{"formula": "TaN", "sg": "P-62m", "case": "ε-phase structure, in tension along [2-1-10], other stresses relaxed", "xc": "r2SCAN", "distance between the Ta-N neighbours that the load stretches most (at 0% tensile strain) [Å]": 2.041, "distance between the Ta-N neighbours that the load stretches most (at 1% tensile strain) [Å]": 2.052, "distance between the Ta-N neighbours that the load stretches most (at 2.5% tensile strain) [Å]": 2.069, "distance between the Ta-N neighbours that the load stretches most (at 5% tensile strain) [Å]": 2.102, "distance between the Ta-N neighbours that the load stretches most (at 7.5% tensile strain) [Å]": 2.138, "distance between the Ta-N neighbours that the load stretches most (at 10% tensile strain) [Å]": 2.181}
{"formula": "4H-silicon carbide", "sg": "P63mc", "case": "Ta incorporated on the C sublattice (Ta_C), polytype 4H, site C(k), defect charge +3, Ta relaxed off-site (akin to interstitial + adjacent vacancy), defect density 1e20 cm^-3, scattering by free carriers excluded, direction-averaged", "xc": "r2SCAN + T-matrix and Boltzmann transport", "remark": "this method missed its lab check on dopants that give free carriers", "lattice thermal conductivity at 300 K (with only the defect's mass change) [W/(m K)]": 134}
{"formula": "CH3OH* → CH3* + OH* on CH2CHCH2-precovered Ru(0001) (2.9 CH2CHCH2/nm²)", "case": "surface cell area 1.02 nm²", "xc": "rev-vdW-DF2", "remark": "the program warned about an electronic state; a lower path, on which other bonds change too, may exist", "C-O distance in the transition state (breaking bond) [Å]": 2.10, "magnitude of the transition state's imaginary frequency (rigid slab) [cm-1]": 445, "net Bader charge on the adsorbate in the transition state [e]": -0.39, "zero-point correction to the forward barrier [eV]": -0.14}
{"formula": "a-In-Zn-O (cation ratio In:Zn = 1:5)", "case": "O atom (bonded to 1 In and 3 Zn; 2.42 Å from the defect) at an O vacancy (charge +2; the missing O was bonded to 1 In and 3 Zn; nearest metals Zn at 2.0 Å, Zn at 2.2 Å, Zn at 2.5 Å, In at 2.6 Å and In at 3.3 Å)", "xc": "r2SCAN", "remark": "such values missed their lab check; a learned potential made the glass", "quadrupole coupling C_Q of ¹⁷O [MHz]": -1.93, "field-gradient asymmetry η": 0.40}
{"formula": "C (carbon)", "sg": "Fd-3m", "case": "O dopant on the C lattice site at the Shockley partial with 30° between its line and Burgers vector, Burgers vector 1/6⟨112⟩, line along ⟨110⟩, glide plane (111), core structure: glide set, with its core atoms paired along the line, one defect per 10.1 Å of line", "xc": "r2SCAN", "remark": "not checked against measurements", "transition level above the bulk valence band (+1/0, at the core) [eV]": 1.24, "transition level above the bulk valence band (0/-1, at the core) [eV]": 2.93, "transition level above the bulk valence band (+1/0, in the bulk) [eV]": 1.48, "transition level above the bulk valence band (0/-1, in the bulk) [eV]": 3.55}
{"formula": "zinc-blende SiGe", "case": "Ag incorporated on the Si sublattice (Ag_Si), an ordered alloy, charge +1, spin 1, about Cs symmetry, nucleus: Ge with 3 Si at 2.37 to 2.40 Å and 1 Ag at 2.53 Å, 4.16 Å from the atom with the most spin, mean of 2 alike", "xc": "DD-PBE0 on HSE06 geometries", "net spin on the atom (in its Voronoi cell) [electrons]": 0.213}
{"formula": "Ru-Al compound Ru2Al3", "sg": "I4/mmm", "case": "Sn incorporated on the Al sublattice (Sn_Al), lowest-energy inequivalent site", "xc": "PBEsol on r2SCAN geometries", "remark": "not checked against measurements", "solution energy (against bulk Sn and bulk Al) [eV]": 1.05}
{"formula": "RuAl (ruthenium aluminide)", "sg": "Pm-3m", "case": "vacancy-mediated migration of Ca, substituting for Ru, as a complex with a vacant Ru site", "xc": "optB86b-vdW on r2SCAN geometries", "remark": "not checked against measurements", "solute-vacancy binding energy (positive if they attract) [eV]": 0.33}
{"formula": "zincite (zinc oxide)", "case": "As interstitial (As_i), charge state +3, free-carrier scattering neglected, directionally averaged", "xc": "r2SCAN + T-matrix and Boltzmann transport", "remark": "this method missed its lab check on dopants that give free carriers; the defect's scattering is probably a little low; its structure depends on the supercell's size", "lattice thermal conductivity at 300 K (1e17 defects/cm³) [W/(m K)]": 47.9, "lattice thermal conductivity at 300 K (1e18 defects/cm³) [W/(m K)]": 46.8, "lattice thermal conductivity at 300 K (1e19 defects/cm³) [W/(m K)]": 39.7, "lattice thermal conductivity at 300 K (1e20 defects/cm³) [W/(m K)]": 20.5, "lattice thermal conductivity at 300 K (1e21 defects/cm³) [W/(m K)]": 6.90}
{"formula": "Ru substituting for Ni at the coincidence interface of NiAl(110) with N-terminated wurtzite AlN(000-1)", "case": "substituting for Ni 2.7 Å from the interface plane, one solute atom per 0.93 nm², matched at 8:11 surface cells, rotated by 12.4°, AlN strained by 3.7% and -2.7%", "xc": "r2SCAN", "remark": "not checked against measurements; an idealized interface, with no sites tried inside the AlN", "segregation energy from a substitutional site in bulk NiAl (negative if bound) [eV]": -0.19}
{"formula": "the gas-phase dissociative electron attachment e⁻ + BBr3(NHMe2) → BBr2(NHMe2)⁻ + Br", "xc": "PBE0-D3(BJ)//ωB97X-D3(BJ)", "remark": "not checked against measurements", "thermochemical threshold energy at 0 K [eV]": 3.82}
{"formula": "3.0 nm⁻² HF adsorbed on β-Si3N4(10-10) with 4.5 nm⁻² NH2 and 4.5 nm⁻² NH", "case": "removal of one surface atom as NH3(g), 1.32 nm² surface cell", "xc": "HSE06//r2SCAN+rVV10", "remark": "not checked against measurements; an upper bound", "removal energy (at the easiest site found, with any ligands taken from the surface) [eV]": 0.22}